DFT results

When MnRhSi in Pnma, no. 62 is calculated with PBEsol+DMFT at 600 K with a fixed double counting, paramagnetic, the DMFT gap in the paramagnetic phase is 0.0 eV, the largest unscreened (instantaneous) local moment along one axis within DMFT is 3.62 μ_B and the maximum persistent local magnetic moment along one axis in the paramagnetic state (DMFT) is 3.4 μ_B. When TlCoF4 in P4/nmm, no. 129 is calculated with r²SCAN+U, the calculated band gap E_g is 2.6 eV. When BiAs9Te6 in R3m, no. 160 is calculated with r²SCAN+rVV10, the net magnetic moment μ is 0.0 μB per atom. When Li2MnCrO4 in C2/c, no. 15 is calculated with r²SCAN+U, the calculated smallest direct band-gap energy E_g,dir is 1.73 eV. When NH4I7 in R3m is calculated with r2SCAN, the r2SCAN high-frequency relative permittivity is 7.19. We ran r2SCAN on CsSiCl3 in R3m and found that its net magnetic moment μ is 0.0 μB per atom. When Fe2InCrS6 in P-1 is calculated with r2SCAN, the enthalpy of formation is -0.7 eV atom⁻¹. We ran r²SCAN+U on RbBiO2 in C2/c, no. 15 and found that its cell volume per atom is 21 Å^3/atom. When Ba2PbTeO6 in R-3 is calculated with HSE06, the enthalpy of formation is -1.9 eV atom⁻¹. When NaCrSi2O6 in C2/c, no. 15 is calculated with r2SCAN, the enthalpy of formation is -2.8 eV atom⁻¹. We ran r²SCAN+rVV10 on BaTb2O4 in Pnma, no. 62 (remark: 4f moments left out) and found that its net magnetic moment μ is 0.0 μB per atom. We ran r2SCAN on Li2CoS2 in I212121, no. 24 and found that its enthalpy of formation is -1.0 eV atom⁻¹.